First-principles data

We ran r2SCAN+U on cubic Fe2Pt2O7 (Fd-3m, no. 227) and found that its mean phonon frequency ⟨ω⟩ for Fe atoms is 177 cm^-1, its mean phonon frequency ⟨ω⟩ for Pt atoms is 215 cm^-1 and its mean phonon frequency ⟨ω⟩ for O atoms is 500 cm^-1.

We ran DFT-r2SCAN on K4Al3Si3O12Cl sodalite and found that its mean phonon frequency ⟨ω⟩ for K atoms is 138 cm^-1, its mean phonon frequency ⟨ω⟩ for Al atoms is 500 cm^-1, its mean phonon frequency ⟨ω⟩ for Si atoms is 606 cm^-1, its mean phonon frequency ⟨ω⟩ for O atoms is 498 cm^-1 and its mean phonon frequency ⟨ω⟩ for Cl atoms is 114 cm^-1.

When trigonal HfNb2C3 (P-3m1, no. 164) is calculated with DFT-r2SCAN, the mean phonon frequency ⟨ω⟩ for Hf atoms is 156 cm^-1, the mean phonon frequency ⟨ω⟩ for Nb atoms is 195 cm^-1 and the mean phonon frequency ⟨ω⟩ for C atoms is 572 cm^-1.

We ran DFT-r2SCAN on pyrite-type RuS2 (Pa-3, no. 205) and found that its mean phonon frequency ⟨ω⟩ for Ru atoms is 221 cm^-1 and its mean phonon frequency ⟨ω⟩ for S atoms is 348 cm^-1.

We ran DFT-r2SCAN on Sm2O2S (P-3m1) and found that its mean phonon frequency ⟨ω⟩ for Sm atoms is 142 cm^-1, its mean phonon frequency ⟨ω⟩ for O atoms is 402 cm^-1 and its mean phonon frequency ⟨ω⟩ for S atoms is 236 cm^-1.

When sphene (CaTiSiO5) (C2/c, no. 15) is calculated with DFT-r2SCAN, the mean phonon frequency ⟨ω⟩ for Ca atoms is 199 cm^-1, the mean phonon frequency ⟨ω⟩ for Ti atoms is 310 cm^-1, the mean phonon frequency ⟨ω⟩ for Si atoms is 580 cm^-1 and the mean phonon frequency ⟨ω⟩ for O atoms is 476 cm^-1.

When tetragonal BiGaAlSe4 (P4/nnc, no. 126) is calculated with r2SCAN+rVV10, the mean phonon frequency ⟨ω⟩ for Bi atoms is 74 cm^-1, the mean phonon frequency ⟨ω⟩ for Ga atoms is 177 cm^-1, the mean phonon frequency ⟨ω⟩ for Al atoms is 308 cm^-1 and the mean phonon frequency ⟨ω⟩ for Se atoms is 144 cm^-1.

When tetragonal U2RhC2 (I4/mmm, no. 139) is calculated with DFT-r2SCAN, the mean phonon frequency ⟨ω⟩ for U atoms is 115 cm^-1, the mean phonon frequency ⟨ω⟩ for Rh atoms is 121 cm^-1 and the mean phonon frequency ⟨ω⟩ for C atoms is 425 cm^-1.

We ran DFT-r2SCAN on trigonal SrZn2P2 (P-3m1, no. 164) and found that its mean phonon frequency ⟨ω⟩ for Sr atoms is 123 cm^-1, its mean phonon frequency ⟨ω⟩ for Zn atoms is 133 cm^-1 and its mean phonon frequency ⟨ω⟩ for P atoms is 263 cm^-1.

When monoclinic ZnSnAsP (Cc, no. 9) is calculated with DFT-r2SCAN, the mean phonon frequency ⟨ω⟩ for Zn atoms is 147 cm^-1, the mean phonon frequency ⟨ω⟩ for Sn atoms is 137 cm^-1, the mean phonon frequency ⟨ω⟩ for As atoms is 176 cm^-1 and the mean phonon frequency ⟨ω⟩ for P atoms is 292 cm^-1.

We ran r2SCAN+U on trigonal BiFeSbO6 (P312, no. 149) and found that its average phonon frequency ⟨ω⟩ is 333 cm^-1, its Debye temperature θD from the average phonon frequency is 638 K, its largest gap in the vibrational density of states (VDOS) is 16 cm^-1, its ZPE is 61.9 meV per atom and its constant-volume specific heat capacity at 298 K is 0.367 J/(g K).

When trigonal BiInIrO6 (P-31c, no. 163) is calculated with DFT-r2SCAN, the average phonon frequency ⟨ω⟩ is 320 cm^-1, the Debye temperature θD from the average phonon frequency is 615 K, the largest gap in the vibrational density of states (VDOS) is 26 cm^-1, the ZPE is 59.6 meV per atom and the constant-volume specific heat capacity at 298 K is 0.291 J/(g K).